SrZr4(PO4)6 (space group R-3) was studied in HSE06, where its computed smallest direct gap equals 6.42 eV and its computed Eg (with SOC) equals 6.42 eV.
Within r2SCAN, K2GaNp3O12 (space group C2/m) is found to have a V/N of 17 Å^3/atom.